First-principles data

ordered Sn0.25Si0.25Ge0.5 [P3m1] was studied in PBEsol, where its formation energy equals 0.10 eV per atom.
Ge2ScSbTe5 [R3m] was studied in rev-vdW-DF2, where its formation energy equals -0.40 eV per atom.
ordered Cs0.5Li0.5BiO3 [R32] was studied in revTPSS (remark: doubtful: it includes the strain energy of another functional's geometry), where its formation energy equals -1.00 eV per atom.
Within vdW-DF, ordered GaAs0.25Sb0.75 [Fmm2] (remark: doubtful: it includes the strain energy of another functional's geometry) is found to have a formation energy of -0.17 eV per atom.
NaCuH2O2 [Pm] was studied in PBEsol, where its formation energy equals -0.95 eV per atom.
Within LDA, Ga2AlP2Sb [Imm2] is found to have a formation energy of -0.31 eV per atom.
Within PBEsol, cubic SnTiO3 [Pm-3m] is found to have a formation energy of -2.28 eV per atom.
Within SCAN, HfZrTiN3 [P3m1] (remark: doubtful: it includes the strain energy of another functional's geometry) is found to have a formation energy of -1.96 eV per atom.
Within PBEsol, WMoNbO9 [P4mm] is found to have a formation energy of -2.11 eV per atom.
Within r2SCAN, rock-salt SnTe [Fm-3m] is found to have a formation energy of -0.26 eV per atom. Measurements on it find a formation enthalpy of -60.7 kJ/mol (298 K).
ordered W0.75Mo0.25S1.75Se0.25 [P3m1] was studied in r2SCAN+D3(BJ), where its formation energy equals -0.96 eV per atom.
AlNbO4 [P2/c] was studied in SevenNet-l3i5 (machine-learned potential), where its formation energy equals -2.73 eV per atom.
Cr2PBr2I [Pmm2] was studied in LDA (remark: doubtful: it includes the strain energy of another functional's geometry), where its formation energy equals -0.46 eV per atom.
Al6PAs3Sb2 [P3m1] was studied in revPBE (remark: doubtful: it includes the strain energy of another functional's geometry), where its formation energy equals -0.14 eV per atom.
LaScTa2O8 [I-4] was studied in MACE-MPA-0 (machine-learned potential), where its formation energy equals -3.30 eV per atom.
Within PBE, HfNb4N5 [I4/m] is found to have a formation energy of -1.21 eV per atom.
Within PBEsol, RbYOS [Pmm2] is found to have a formation energy of -2.07 eV per atom.
Within PBE+D3(BJ), PbSi4C7 [P-6] is found to have a formation energy of 0.56 eV per atom.
Within PW91, GaAlInP3 [P1] (remark: doubtful: it includes the strain energy of another functional's geometry) is found to have a formation energy of -0.42 eV per atom.
ScHf2TaO8 [I-4] was studied in MACE-MPA-0 (machine-learned potential), where its formation energy equals -3.48 eV per atom.
Ti3GaO6 [R3] was studied in PBE (remark: doubtful: it includes the strain energy of another functional's geometry), where its formation energy equals -2.68 eV per atom.
C15 ScAl2 [Fd-3m] was studied in PBE, where its formation energy equals -0.49 eV per atom. Experimentally, it has a formation enthalpy of -0.4892 eV/atom (reaction calorimetry).
Within rSCAN, Hf3ZrC3P [Pmmm] (remark: doubtful: it includes the strain energy of another functional's geometry) is found to have a formation energy of -1.10 eV per atom.
CdSnPbCl6 [P312] was studied in PBEsol, where its formation energy equals -1.06 eV per atom.